Q: What does scalar-relativistic ωB97M-V give for a neutral Ni atom interacting with a neutral Nb atom in vacuum (lowest electronic state found, relative to the separate atoms) (remark: not checked against measurements)?
A: The interaction energy (1.2 Å apart) is 37.27 eV, the interaction energy (1.3 Å apart) is 21.62 eV, the interaction energy (1.4 Å apart) is 12.16 eV, the interaction energy (1.5 Å apart) is 6.494 eV, the interaction energy (1.6 Å apart) is 3.126 eV and the interaction energy (1.8 Å apart) is -0.076 eV.

Q: What does HSE06 ΔSCF on r2SCAN geometries give for a pair made of substitutional phosphorus on the carbon site and interstitial carbon in 4H-carborundum (4H polytype, charge -1, on the C site with 4 Si at 1.88 to 1.90 Å, atom: Si with 3 C at 1.79 to 1.87 Å and 1 P at 2.16 Å, 2.2 Å from the defect) (remark: such values missed their lab check; the frozen core may make Si's shifts 10 to 20% too large)?
A: The core-level Si 2p binding-energy shift (relative to the same site in the perfect crystal) is -0.94 eV and the core-level Si 2p binding-energy shift (relative to the mean over Si's sites in the perfect crystal) is -0.92 eV.

Q: What does DFT-PBEsol give for the band of the rock of BH3 bonded to Si (2 modes per cell) at the reacting site after the step B2H6(g) → BH3* + BH3(g) (at an adatom and the nearest rest atom (bare Si and bare Si)) on clean Si(111)-2×2 with adatoms (1.5 nm² cell) (remark: not checked against measurements; the product may have lower forms; rough, from few k-points)?
A: The infrared intensity (per cell, summed over both in-plane directions) is 370 km/mol.

Task: estimate the transition-state theory on r2SCAN+rVV10 result for the reaction [C2HN3]H* + RuO4 → [C2HN3]ORuO2(OH)* at a full inhibitor layer of 1,2,4-triazole (bound by triazole + NH2* → C2H2N3* + NH3; 3.4 per nm²) on a-Si3N4 with an areal density of 4.3 per nm² for NH2 and 4.3 per nm² for NH (1.16 nm² cell, gas at 10 Pa) (remark: not checked against measurements; its edge-sharing tetrahedra may be unusually reactive; one patch of a glass that a learned potential made; the slab has a lower form; with estimated vibrations).
Answer: Arrhenius activation energy of the reaction from the adsorbed state (250 °C) 1.22 eV, log10 of the prefactor of the reaction from the adsorbed state in s⁻¹ (250 °C) 11.7, log10 of the rate constant of the reaction from the adsorbed state in s⁻¹ (250 °C) 0.0, log10 of the reverse rate constant in s⁻¹ (250 °C) -9.0 and log10 of the reaction probability per collision (250 °C) -10.0

Task: estimate the HSE06 on r2SCAN geometries result for an O atom (bonded to 1 In and 3 Zn; 3.41 Å from the defect) at interstitial H (charge +1; as a hydroxyl; nearest metals Zn at 2.4 Å, Zn at 2.6 Å, Zn at 2.6 Å, In at 2.7 Å and Zn at 2.8 Å) in amorphous indium-zinc oxide (1:2 In:Zn) (remark: such values missed their lab check; a learned potential made the glass).
Answer: quadrupole coupling C_Q of ¹⁷O -1.41 MHz

Task: estimate the a mean-field microkinetic model on r2SCAN+rVV10//rev-vdW-DF2 (worse than guessing on published processes) result for the thermal ALD cycle Ru(CH2CHCHCH2)(CO)3 / purge / H2 / purge for Ru on Ru(0001) (doses: 10 Pa for 2 s then 100 Pa for 10 s, with 5 s purges) (remark: this model missed its lab check; the precursor already loosens a ligand as it lands; the model has no sink for the precursor's carbon, so any that stays limits growth; self-limited growth).
Answer: net Ru growth per cycle (400 °C) 3.4 atoms/nm²

Q: What does ωB97X-D3(BJ) give for gaseous Zn(SiCl3)Cl (name: chloro(trichlorosilyl)zinc)?
A: The Hirshfeld charge on the Zn atom is 0.45 e, the Hirshfeld charge on the trichlorosilyl ligand is -0.15 e and the Hirshfeld charge on the lone Cl on the central Zn is -0.30 e.

Q: What does transition-state theory on rev-vdW-DF2//r2SCAN+rVV10 give for the reaction Mg(C5H5)2(g) + H* → MgC5H5* + C5H6(g) (exchange with a surface group; the molecule's C atom bonds to the surface group's H atom, and the rest of the molecule stays on the surface) at a surface N atom on H-covered GaN(000-1) (H on three top atoms in four, 1.05 nm² cell) (remark: not checked against measurements; a lower path may exist)?
A: The log10 of the rate constant of crossing the barrier in s⁻¹ (from an intermediate, 700 °C) is 6.0, the log10 of the rate constant of crossing the barrier in s⁻¹ (from an intermediate, 900 °C) is 7.1 and the log10 of the rate constant of crossing the barrier in s⁻¹ (from an intermediate, 1100 °C) is 7.9.

Task: estimate the DFT-PBEsol result for tetragonal P42/nmc ZrO2 with Nd substituting 6.25% of the cation sites and charge-compensating vacancies on 1.56% of the O sites (clamped to the polar phase's (111) plane at 0% biaxial strain, in its own lowest orientation, one quasi-random Zr30Nd2O63 cell) (remark: not checked against measurements; the tetragonal cell is distorted, and is tetragonal only on average).
Answer: mean optical permittivity 5.49

Q: What does ωB97X-D3(BJ) give for the reactant adduct in the vapor-phase ligand-exchange step Zn(C2H5)2 + Al(CH3)3 → Zn(C2H5)(CH3) + Al(C2H5)(CH3)2 (singlet)?
A: The entropy at 298 K and 1 bar relative to the separated reactants is -177.7 J/(mol K) and the total Hirshfeld charge on the first reactant's atoms is 0.17 e.

Q: What does transition-state theory on ωB97M-V//r2SCAN+rVV10 give for the reaction [CH3S]* + Hf(NMe2)4 → NMe2* + [CH3S]Hf(NMe2)3 (Hf(NMe2)4 = tetrakis(dimethylamido)hafnium) at a full inhibitor layer of methanethiol (bound by MeSH + OH* → CH3S* + H2O; 3.3 per nm²), less one molecule per cell, on amorphous HfO2 surface with an OH density of 6.7 nm⁻² (1.19 nm² cell, gas at 10 Pa) (remark: not checked against measurements; from a constrained structure, not a true saddle; in the adsorbed product the ligand only bridges to the surface; one patch of a glass that a learned potential made; the products lie above the transition state; with estimated vibrations)?
A: The log10 of the net rate per site in s⁻¹, ignoring competing reactions (150 °C) is 0.3, the log10 of the net rate per site in s⁻¹, ignoring competing reactions (250 °C) is 0.8 and the log10 of the net rate per site in s⁻¹, ignoring competing reactions (350 °C) is 1.1.

Task: estimate the LAK on r2SCAN geometries result for an In atom (bonded to 6 O at 2.05 to 2.25 Å) in amorphous indium-gallium oxide (1:1 In:Ga) (defect-free, quenched sample 1) (remark: such values missed their lab check, which had only other elements; a learned potential made the glass).
Answer: quadrupole coupling C_Q of ¹¹⁵In -248 MHz

Q: What does LAK on r2SCAN geometries give for an O atom (bonded to 1 Ga and 2 Zn; 3.43 Å from the defect) at an O vacancy (charge +2; the missing O was bonded to 1 Ga and 3 Zn; nearest metals Zn at 2.1 Å, Zn at 2.4 Å, Ga at 2.5 Å, Ga at 2.9 Å and Zn at 3.2 Å) in amorphous multicomponent oxide with In, Ga and Zn cations in a mole ratio of 1:3:6 (remark: such values missed their lab check; a learned potential made the glass; the structure isn't a minimum in HSE06; includes a lasting rearrangement of the glass)?
A: The quadrupole coupling C_Q of ¹⁷O is 3.48 MHz.

Q: What does ωB97M-V//r2SCAN+rVV10 give for Cl2 adsorbed on a bare MgO(100) slab (coverage 0.71 per nm², intact) (remark: not checked against measurements)?
A: The adsorption energy (negative if bound) is -0.32 eV.

Task: estimate the HSE06 ΔSCF on r2SCAN+rVV10 geometries result for a Cl atom (in Cl3Si; bonded to Si; Cl-Si 1.98 Å; one of 2 alike) of reacted SiCl4 (split into Cl3Si (on F) and Cl (on Al)) on AlN(0001) with a 3:4 ratio of adsorbed F to top-layer Al (coverage 1.00 per nm²) (remark: not checked against measurements; the slab has an unscreened polarization field; other products may be lower).
Answer: core-level Cl 2p3/2 binding-energy shift (relative to Cl bonded to Si in gaseous SiCl4) 0.13 eV

Q: What does harmonic transition-state theory on rev-vdW-DF2 give for CH3NH2* dissociation to CH3* + NH2* on NbSi2(10-12)-Si (remark: this method missed its lab check on barriers; the surface itself rearranges)?
A: The log10 of the forward rate constant in s⁻¹ (200 °C) is -1.8, the log10 of the forward rate constant in s⁻¹ (300 °C) is 1.0 and the log10 of the forward rate constant in s⁻¹ (400 °C) is 3.1.